Computed values

When antipolar orthorhombic (Pbca) ZrO2 with Si on 6.25% of the cation sites (clamped to the polar phase's (001) plane at -2% biaxial strain, in its own lowest orientation, one quasi-random Zr30Si2O64 cell) is calculated with r2SCAN+rVV10, the mean net Bader charge of Si is 3.28 e, the mean net Bader charge of Zr is 2.69 e and the mean net Bader charge of O is -1.36 e.
We ran r2SCAN+rVV10 on monoclinic (P21/c) HfO2 with Si on 12.5% of the cation sites, with the dopants clustered on neighbouring sites (stress-free, Hf28Si4O64 cell) (remark: the monoclinic phase is strongly distorted) and found that its mean net Bader charge of Si is 3.31 e, its mean net Bader charge of Hf is 2.73 e and its mean net Bader charge of O is -1.40 e.
When non-polar orthorhombic (Pbcn) HfO2 with Si on 6.25% of the cation sites, with the dopants filling adjacent cation planes in turn, normal to the polar phase's c axis (unstrained Hf30Si2O64 supercell) is calculated with r2SCAN+rVV10, the mean net Bader charge of Si is 3.31 e, the mean net Bader charge of Hf is 2.74 e and the mean net Bader charge of O is -1.39 e.
When t-phase Hf0.5Zr0.5O2 (space group P42/nmc) with 6.25 cation% Si (ε_xx = ε_yy = -1% referred to the polar phase's (111) plane, this phase's own lowest-energy orientation, one SQS realization, Hf15Zr15Si2O64) is calculated with r2SCAN+rVV10 (remark: the tetragonal cell is distorted, and is tetragonal only on average), the mean net Bader charge of Si is 3.31 e, the mean net Bader charge of Hf is 2.73 e, the mean net Bader charge of Zr is 2.70 e and the mean net Bader charge of O is -1.38 e.